{"formula": "slab model of the monoclinic ZrO2 (-111) surface (P21/c, free-standing, 6 cation layers)", "case": "without passivation, 1 Ce_Zr per 44 Å² cell, dopants in the slab's central layers", "xc": "one-shot HSE06 on r2SCAN+rVV10 orbitals and geometries", "remark": "not checked against measurements", "solution energy (taking up fluorite CeO2 and giving off monoclinic ZrO2) [eV per Ce]": 0.711}